crystal	space group	theory	result
As2LaRh	#166	r2SCAN meta-GGA	interband ε2 (3 eV) 12; interband ε2 (5 eV) 8.8
AgIn5Y	#123	r2SCAN meta-GGA	interband ε2 (0.5 eV) 89; interband ε2 (0.75 eV) 61; interband ε2 (1 eV) 40; interband ε2 (1.25 eV) 37; interband ε2 (1.5 eV) 30; interband ε2 (2 eV) 22
AsSe3Te2Y6	#12	r2SCAN+rVV10	interband ε2 (3 eV) 3.4; interband ε2 (5 eV) 7.8
Bi2CaCu2O4Te2	#139	r2SCAN+rVV10	interband ε2 (3 eV) 1.3; interband ε2 (5 eV) 8.7
MoNb5Sb2	#115	r2SCAN meta-GGA	interband ε2 (0.5 eV) 55; interband ε2 (0.75 eV) 52; interband ε2 (1 eV) 44; interband ε2 (1.25 eV) 42; interband ε2 (1.5 eV) 37; interband ε2 (2 eV) 32
Al6Ga2Zr	#12	r2SCAN meta-GGA	interband ε2 (0.5 eV) 100; interband ε2 (0.75 eV) 80; interband ε2 (1 eV) 64; interband ε2 (1.25 eV) 58; interband ε2 (1.5 eV) 56; interband ε2 (2 eV) 48
CoCr2Mn	#47	r2SCAN meta-GGA	interband ε2 (3 eV) 27; interband ε2 (5 eV) 9.3
AuCa2Cu3Ga4	#115	r2SCAN meta-GGA	interband ε2 (3 eV) 4.2; interband ε2 (5 eV) 6.5
CaCuPt	#74	r2SCAN meta-GGA	interband ε2 (3 eV) 11; interband ε2 (5 eV) 5.1
Hf4N8Sc3	#12	r2SCAN meta-GGA	interband ε2 (3 eV) 5.9; interband ε2 (5 eV) 4.6
AlIn3Mg12	#123	r2SCAN meta-GGA	interband ε2 (3 eV) 5.9; interband ε2 (5 eV) 0.99
YHfCo4	F-43m	r2SCAN meta-GGA	interband ε2 (0.5 eV) 40; interband ε2 (0.75 eV) 40; interband ε2 (1 eV) 50; interband ε2 (1.25 eV) 42; interband ε2 (1.5 eV) 32; interband ε2 (2 eV) 33
AlPdRhZr	#119	r2SCAN meta-GGA	interband ε2 (3 eV) 16; interband ε2 (5 eV) 12
Hf4In3	#191	r2SCAN meta-GGA	interband ε2 (0.5 eV) 28; interband ε2 (0.75 eV) 41; interband ε2 (1 eV) 52; interband ε2 (1.25 eV) 35; interband ε2 (1.5 eV) 25; interband ε2 (2 eV) 20
LaPd2CuGa2	Cmmm	r2SCAN meta-GGA	interband ε2 (0.5 eV) 76; interband ε2 (0.75 eV) 35; interband ε2 (1 eV) 23; interband ε2 (1.25 eV) 23; interband ε2 (1.5 eV) 18; interband ε2 (2 eV) 12
GeLaNRu2	#63	r2SCAN meta-GGA	interband ε2 (0.5 eV) 42; interband ε2 (0.75 eV) 36; interband ε2 (1 eV) 33; interband ε2 (1.25 eV) 28; interband ε2 (1.5 eV) 26; interband ε2 (2 eV) 22
CuMnSe2	#115	r2SCAN meta-GGA	interband ε2 (0.5 eV) 12; interband ε2 (0.75 eV) 11; interband ε2 (1 eV) 3.5; interband ε2 (1.25 eV) 1.8; interband ε2 (1.5 eV) 0.85; interband ε2 (2 eV) 0.59
Ga5Pd	#140	r2SCAN meta-GGA	interband ε2 (3 eV) 18; interband ε2 (5 eV) 5.5
Pd5AlSn	P4/mmm	r2SCAN meta-GGA	interband ε2 (3 eV) 10; interband ε2 (5 eV) 5.5
CsPd2Cl8	P2/m	r2SCAN+rVV10	interband ε2 (0.5 eV) 2.1; interband ε2 (0.75 eV) 1.6; interband ε2 (1 eV) 1.4; interband ε2 (1.25 eV) 1.7; interband ε2 (1.5 eV) 2.3; interband ε2 (2 eV) 4.4
MgMnGa2	P4/mmm	r2SCAN meta-GGA	interband ε2 (3 eV) 14; interband ε2 (5 eV) 6.0
Ag2Al5Ga5	#12	r2SCAN meta-GGA	interband ε2 (0.5 eV) 188; interband ε2 (0.75 eV) 137; interband ε2 (1 eV) 95; interband ε2 (1.25 eV) 66; interband ε2 (1.5 eV) 43; interband ε2 (2 eV) 24
Hf4SiC2P	P-6m2	r2SCAN meta-GGA	interband ε2 (0.5 eV) 33; interband ε2 (0.75 eV) 27; interband ε2 (1 eV) 25; interband ε2 (1.25 eV) 24; interband ε2 (1.5 eV) 24; interband ε2 (2 eV) 21
CuInGa3	P21/m	r2SCAN meta-GGA	interband ε2 (3 eV) 9.8; interband ε2 (5 eV) 3.1
Ca2Pt4ScSi3	#115	r2SCAN meta-GGA	interband ε2 (3 eV) 11; interband ε2 (5 eV) 7.4
AuLa6RhRu2	#146	r2SCAN meta-GGA	interband ε2 (3 eV) 15; interband ε2 (5 eV) 6.1
AuGaV	#129	r2SCAN meta-GGA	interband ε2 (3 eV) 24; interband ε2 (5 eV) 9.8
Ga4La3Zn7	#12	r2SCAN meta-GGA	interband ε2 (0.5 eV) 61; interband ε2 (0.75 eV) 47; interband ε2 (1 eV) 46; interband ε2 (1.25 eV) 45; interband ε2 (1.5 eV) 38; interband ε2 (2 eV) 28
LaMgAuSi2	I-4m2	r2SCAN meta-GGA	interband ε2 (3 eV) 17; interband ε2 (5 eV) 7.9
Heusler Ag2InSc	-	r2SCAN meta-GGA	interband ε2 (0.5 eV) 19; interband ε2 (0.75 eV) 12; interband ε2 (1 eV) 12; interband ε2 (1.25 eV) 26; interband ε2 (1.5 eV) 26; interband ε2 (2 eV) 15
WMn4Al3	P4/mmm	r2SCAN meta-GGA	interband ε2 (3 eV) 18; interband ε2 (5 eV) 9.4
Cu9Pd2Rh	#123	r2SCAN meta-GGA	interband ε2 (0.5 eV) 42; interband ε2 (0.75 eV) 30; interband ε2 (1 eV) 27; interband ε2 (1.25 eV) 24; interband ε2 (1.5 eV) 23; interband ε2 (2 eV) 17